Formula; Symmetry; Case; Method; Remark; Result
BiGeTe3; R-3; -; r2SCAN; -; average volume per atom 36 Å^3/atom
Sc3Zr2Sb3; #193; -; r2SCAN+rVV10; -; "crystal density 6.26 g cm⁻³; energy above the lowest-energy combination of other phases -5 meV/atom; atomization energy per atom 5.07 eV per atom; density of states at the Fermi level 0.47 per eV per atom"
Al4GeC4; #186; -; r2SCAN+rVV10; -; average volume per atom 12 Å^3/atom
Sc2ZrCo; #62; (110) face, spin-paired calculation; PBEsol; -; γ_surf 1.7 J/m2
PrInS2; #166; -; a search for surface states (r2SCAN+rVV10); 4f levels left out; surface band gap (semilocal DFT) 1.12 eV
Hf2CuGe4; #63; (041) face; r2SCAN; -; γ_surf 1.4 J/m2
Ba2GeO4; Pna21; (101) surface; r2SCAN; -; γ_surf 0.8 J/m2
ordered Ba0.5Ca0.5CO3; #150; -; HSE06; -; formation energy -2.4 eV per atom
Zr2NiAl3; R-3m; (11-23) surface; r2SCAN; -; E_vac − EF 4.0 eV
Ag16ScGa7Al8S32; #82; -; r2SCANh; -; formation energy -0.9 eV per atom
SrBi2Te4; R-3m; (0001) surface; r2SCAN+rVV10; -; "EA (semi-local DFT) 4.43 eV; ionization energy (IE) calculated with a semilocal XC functional 5.33 eV"
Ru2MoAl; #225; (111) face; r2SCAN; -; γ_surf 2.5 J/m2